| formula | space group | case | functional | result |
|---|---|---|---|---|
| NaNi2CoO6 | P2/m | - | r2SCAN+U+rVV10 | volume 11 Å3/atom |
| Gd2H3N | Pn-3m | - | r²SCAN | net magnetic moment μ 0.0 Bohr magnetons per atom |
| Ru2ZnSn | Fm-3m | (331) surface | r2SCAN+rVV10 | γ_surf 2.2 J/m² |
| MgO | P63/mmc | - | a fit to the RPA's screening (on r2SCAN's bands) | screening wavenumber 1.46 Å⁻¹ |
| AuBi7Cu8P16Se48 | C2 | - | HSE06+D3 | density ρ 5.76 g/cc |
| Gd2HN | R-3m | - | r²SCAN | volume 15 Å3/atom |
| GePt31S32 | Amm2 | - | r2SCANh | calculated Eg 1.0 eV |
| PtSiTa | Pnma | - | r²SCAN | B0 240 GPa |
| RbGeB3O7 | Pna21 | - | r²SCAN | B0 34 GPa |
| (100) rutile germanium oxide surface | P42/mnm | slab: large | the study of adsorption in HSE06 (starting from r2SCAN's structures) | HSE06 adsorption energy of OH 2.09 eV |
| Ga2La2N6SrZr | Cc | - | r2SCAN+rVV10 | calculated Eg 2.3 eV |
| Co4NbTe4 | I4/m | - | r²SCAN | B0 49 GPa |
| N2Re5Ru | P2/m | - | r²SCAN | surface energy γ of the lowest-energy face in its most stable termination at the nitrogen-rich limit 1.14 J/m²; work function Φ for the most stable facet and termination at the N-rich limit 6.25 eV |
| N7PaSi4 | F-43m | - | r²SCAN | density ρ 4.88 g/cc; decomposition energy ΔEd (compound minus competing phases) 202 meV atom⁻¹; cohesive energy Ec 6.09 eV/atom |
| samarium orthoborate | C2/c | - | r²SCAN | modulus of rigidity (G) 47 GPa; elastic modulus (E) 125 GPa |
| N8Pb2S3Sc12 | P-6m2 | - | r²SCAN | density ρ 5.31 g/cc; decomposition energy ΔEd (compound minus competing phases) 43 meV atom⁻¹; cohesive energy Ec 5.95 eV/atom; N(EF) 0.21 per eV per atom |